DFT results

crystal	symmetry	system	theory	remark	result
beta-SiC	-	carbon-site chlorine, [defect] = 1×10²⁰ cm⁻³, q = +1, ignoring scattering from mobile carriers	HSE06 (partly with r2SCAN force constants) + T-matrix and Boltzmann transport	the same calculation in r2SCAN missed its lab check on dopants that give free carriers; from a small supercell, whose images affect the defect strongly	mean phonon-defect scattering rate at 2 THz (mass perturbation only) 0.048 ns⁻¹; mean phonon-defect scattering rate at 3 THz (mass perturbation only) 0.27 ns⁻¹; mean phonon-defect scattering rate at 4 THz (mass perturbation only) 1.0 ns⁻¹; mean phonon-defect scattering rate at 6 THz (mass perturbation only) 8.7 ns⁻¹; mean phonon-defect scattering rate at 8 THz (mass perturbation only) 44 ns⁻¹; mean phonon-defect scattering rate at 12 THz (mass perturbation only) 22 ns⁻¹
zinc blende Ge$_{0.5}$Si$_{0.5}$	F$\bar{4}$3m, no. 216	germanium-site boron, modeled as ordered, q = -1 defects at 1E20/cm³, no phonon scattering by electrons or holes	r2SCAN + T-matrix and Boltzmann transport	this method missed its lab check on dopants that give free carriers; the real, disordered material conducts heat much less well	mean phonon-defect scattering rate at 0.5 THz (mass perturbation only) 0.0068 ns⁻¹; mean phonon-defect scattering rate at 1 THz (mass perturbation only) 0.11 ns⁻¹; mean phonon-defect scattering rate at 1.5 THz (mass perturbation only) 0.55 ns⁻¹; mean phonon-defect scattering rate at 2 THz (mass perturbation only) 1.8 ns⁻¹; mean phonon-defect scattering rate at 3 THz (mass perturbation only) 14 ns⁻¹; mean phonon-defect scattering rate at 4 THz (mass perturbation only) 58 ns⁻¹
β-Ga2O3	C2/m	Ca on Ga's site, octahedral Ga site, charge -1, no free-carrier scattering, 1e20 defects/cm³	r2SCAN + T-matrix and Boltzmann transport	this method missed its lab check on dopants that give free carriers; the longest shear waves are probably too slow	mean phonon-defect scattering rate at 1 THz (mass perturbation only) 0.014 ns⁻¹
diamond cubic Si	Fd-3m	Ta on Si's site, charge +1, Ta relaxed off the site, no free-carrier scattering, 1e20 defects/cm³	PBEsol (partly with r2SCAN force constants) + T-matrix and Boltzmann transport	the same calculation in r2SCAN missed its lab check on dopants that give free carriers; from a small supercell, whose images affect the defect strongly	mean phonon-defect scattering rate at 1 THz (mass perturbation only) 1.4 ns⁻¹; mean phonon-defect scattering rate at 1.5 THz (mass perturbation only) 14 ns⁻¹; mean phonon-defect scattering rate at 2 THz (mass perturbation only) 220 ns⁻¹; mean phonon-defect scattering rate at 3 THz (mass perturbation only) 82 ns⁻¹; mean phonon-defect scattering rate at 4 THz (mass perturbation only) 50 ns⁻¹; mean phonon-defect scattering rate at 6 THz (mass perturbation only) 59 ns⁻¹
diamond (C)	-	substitutional rhenium, [defect] = 1×10²⁰ cm⁻³, q = -1, ignoring scattering from mobile carriers	r2SCAN + T-matrix and Boltzmann transport	this method missed its lab check on dopants that give free carriers	mean phonon-defect scattering rate at 4 THz (mass perturbation only) 28 ns⁻¹; mean phonon-defect scattering rate at 6 THz (mass perturbation only) 1500 ns⁻¹; mean phonon-defect scattering rate at 8 THz (mass perturbation only) 230 ns⁻¹; mean phonon-defect scattering rate at 12 THz (mass perturbation only) 75 ns⁻¹; mean phonon-defect scattering rate at 16 THz (mass perturbation only) 54 ns⁻¹; mean phonon-defect scattering rate at 24 THz (mass perturbation only) 76 ns⁻¹
wurtzite GaN	P63mc	La on Ga's site, neutral, 1e20 defects/cm³	HSE06 (partly with r2SCAN force constants) + T-matrix and Boltzmann transport	the same calculation in r2SCAN missed its lab check; from a small supercell, whose images affect the defect strongly	mean phonon-defect scattering rate at 1 THz (mass perturbation only) 0.046 ns⁻¹; mean phonon-defect scattering rate at 1.5 THz (mass perturbation only) 0.27 ns⁻¹; mean phonon-defect scattering rate at 2 THz (mass perturbation only) 1.0 ns⁻¹; mean phonon-defect scattering rate at 3 THz (mass perturbation only) 12 ns⁻¹; mean phonon-defect scattering rate at 4 THz (mass perturbation only) 75 ns⁻¹; mean phonon-defect scattering rate at 6 THz (mass perturbation only) 27 ns⁻¹
cubic BAs	F-43m	O on As's site, charge +1, O relaxed off the site, no free-carrier scattering, 1e20 defects/cm³	HSE06 (partly with r2SCAN force constants) + T-matrix and Boltzmann transport	the same calculation in r2SCAN missed its lab check on dopants that give free carriers; from a small supercell, whose images affect the defect strongly	mean phonon-defect scattering rate at 1.5 THz (mass perturbation only) 0.12 ns⁻¹; mean phonon-defect scattering rate at 2 THz (mass perturbation only) 0.38 ns⁻¹; mean phonon-defect scattering rate at 3 THz (mass perturbation only) 1.8 ns⁻¹; mean phonon-defect scattering rate at 4 THz (mass perturbation only) 6.1 ns⁻¹; mean phonon-defect scattering rate at 6 THz (mass perturbation only) 35 ns⁻¹; mean phonon-defect scattering rate at 8 THz (mass perturbation only) 64 ns⁻¹
α-Al$_2$O$_3$	R$\bar{3}$c, no. 167	aluminum-site silver, charge state -2, off-center Ag, free-carrier scattering neglected, defect concentration 1×10²⁰ cm⁻³	PBEsol (partly with r2SCAN force constants) + T-matrix and Boltzmann transport	the same calculation in r2SCAN missed its lab check on dopants that give free carriers	mean phonon-defect scattering rate at 2 THz (mass perturbation only) 0.97 ns⁻¹; mean phonon-defect scattering rate at 3 THz (mass perturbation only) 8.4 ns⁻¹; mean phonon-defect scattering rate at 4 THz (mass perturbation only) 71 ns⁻¹; mean phonon-defect scattering rate at 6 THz (mass perturbation only) 140 ns⁻¹; mean phonon-defect scattering rate at 8 THz (mass perturbation only) 73 ns⁻¹; mean phonon-defect scattering rate at 12 THz (mass perturbation only) 38 ns⁻¹
c-BN	-	boron-site iron, [defect] = 1×10²⁰ cm⁻³, q = +1, ignoring scattering from mobile carriers	HSE06 (partly with r2SCAN force constants) + T-matrix and Boltzmann transport	the same calculation in r2SCAN missed its lab check on dopants that give free carriers; from a small supercell, whose images affect the defect strongly	mean phonon-defect scattering rate at 3 THz (mass perturbation only) 0.33 ns⁻¹; mean phonon-defect scattering rate at 4 THz (mass perturbation only) 1.2 ns⁻¹; mean phonon-defect scattering rate at 6 THz (mass perturbation only) 11 ns⁻¹; mean phonon-defect scattering rate at 8 THz (mass perturbation only) 100 ns⁻¹; mean phonon-defect scattering rate at 12 THz (mass perturbation only) 170 ns⁻¹; mean phonon-defect scattering rate at 16 THz (mass perturbation only) 71 ns⁻¹
O1 Zn1	-	zinc-site boron, [defect] = 1×10²⁰ cm⁻³, q = +1, ignoring scattering from mobile carriers	PBEsol (partly with r2SCAN force constants) + T-matrix and Boltzmann transport	the same calculation in r2SCAN missed its lab check on dopants that give free carriers	mean phonon-defect scattering rate at 1.5 THz (mass perturbation only) 0.55 ns⁻¹; mean phonon-defect scattering rate at 2 THz (mass perturbation only) 1.6 ns⁻¹; mean phonon-defect scattering rate at 3 THz (mass perturbation only) 13 ns⁻¹; mean phonon-defect scattering rate at 4 THz (mass perturbation only) 34 ns⁻¹
Ga1 In1 O4 Zn1	R3m, no. 160	indium-site tungsten, modeled as ordered, q = +3 defects at 1E20/cm³, no phonon scattering by electrons or holes	HSE06 (partly with r2SCAN force constants) + T-matrix and Boltzmann transport	the same calculation in r2SCAN missed its lab check on dopants that give free carriers; the change in the bonds probably reaches beyond the atoms calculated; the real, disordered material conducts heat much less well	mean phonon-defect scattering rate at 0.5 THz (mass perturbation only) 0.0054 ns⁻¹; mean phonon-defect scattering rate at 1 THz (mass perturbation only) 0.093 ns⁻¹; mean phonon-defect scattering rate at 1.5 THz (mass perturbation only) 0.64 ns⁻¹; mean phonon-defect scattering rate at 2 THz (mass perturbation only) 4.4 ns⁻¹; mean phonon-defect scattering rate at 3 THz (mass perturbation only) 15 ns⁻¹; mean phonon-defect scattering rate at 4 THz (mass perturbation only) 28 ns⁻¹
MgO	Fm-3m	Y on Mg's site, charge +1, no free-carrier scattering, 1e20 defects/cm³	HSE06 (partly with r2SCAN force constants) + T-matrix and Boltzmann transport	the same calculation in r2SCAN missed its lab check on dopants that give free carriers	mean phonon-defect scattering rate at 2 THz (mass perturbation only) 0.90 ns⁻¹; mean phonon-defect scattering rate at 3 THz (mass perturbation only) 8.2 ns⁻¹; mean phonon-defect scattering rate at 4 THz (mass perturbation only) 79 ns⁻¹; mean phonon-defect scattering rate at 6 THz (mass perturbation only) 110 ns⁻¹; mean phonon-defect scattering rate at 8 THz (mass perturbation only) 31 ns⁻¹; mean phonon-defect scattering rate at 12 THz (mass perturbation only) 20 ns⁻¹
Al1 Sb1	-	aluminum-site copper, [defect] = 1×10²⁰ cm⁻³, q = -2, ignoring scattering from mobile carriers	r2SCAN + T-matrix and Boltzmann transport	this method missed its lab check on dopants that give free carriers	mean phonon-defect scattering rate at 0.5 THz (mass perturbation only) 0.0063 ns⁻¹; mean phonon-defect scattering rate at 1 THz (mass perturbation only) 0.14 ns⁻¹; mean phonon-defect scattering rate at 1.5 THz (mass perturbation only) 2.0 ns⁻¹; mean phonon-defect scattering rate at 2 THz (mass perturbation only) 7.9 ns⁻¹; mean phonon-defect scattering rate at 3 THz (mass perturbation only) 5.0 ns⁻¹
In1 P1	-	indium-site gold, [defect] = 1×10²⁰ cm⁻³, q = -2, ignoring scattering from mobile carriers	PBEsol (partly with r2SCAN force constants) + T-matrix and Boltzmann transport	the same calculation in r2SCAN missed its lab check on dopants that give free carriers	mean phonon-defect scattering rate at 0.5 THz (mass perturbation only) 0.034 ns⁻¹; mean phonon-defect scattering rate at 1 THz (mass perturbation only) 1.2 ns⁻¹; mean phonon-defect scattering rate at 1.5 THz (mass perturbation only) 33 ns⁻¹; mean phonon-defect scattering rate at 2 THz (mass perturbation only) 15 ns⁻¹; mean phonon-defect scattering rate at 3 THz (mass perturbation only) 2.1 ns⁻¹
Ga1 P1	-	phosphorus-site oxygen, [defect] = 1×10²⁰ cm⁻³, q = +1, ignoring scattering from mobile carriers	HSE06 (partly with r2SCAN force constants) + T-matrix and Boltzmann transport	the same calculation in r2SCAN missed its lab check on dopants that give free carriers	mean phonon-defect scattering rate at 0.5 THz (mass perturbation only) 0.00040 ns⁻¹; mean phonon-defect scattering rate at 1 THz (mass perturbation only) 0.0068 ns⁻¹; mean phonon-defect scattering rate at 1.5 THz (mass perturbation only) 0.038 ns⁻¹; mean phonon-defect scattering rate at 2 THz (mass perturbation only) 0.14 ns⁻¹; mean phonon-defect scattering rate at 3 THz (mass perturbation only) 1.4 ns⁻¹
zinc-blende AlAs	F-43m	Ge on Al's site, charge +1, no free-carrier scattering, 1e20 defects/cm³	r2SCAN + T-matrix and Boltzmann transport	this method missed its lab check on dopants that give free carriers	mean phonon-defect scattering rate at 0.5 THz (mass perturbation only) 0.0060 ns⁻¹; mean phonon-defect scattering rate at 1 THz (mass perturbation only) 0.12 ns⁻¹; mean phonon-defect scattering rate at 1.5 THz (mass perturbation only) 0.87 ns⁻¹; mean phonon-defect scattering rate at 2 THz (mass perturbation only) 5.6 ns⁻¹; mean phonon-defect scattering rate at 3 THz (mass perturbation only) 26 ns⁻¹; mean phonon-defect scattering rate at 4 THz (mass perturbation only) 15 ns⁻¹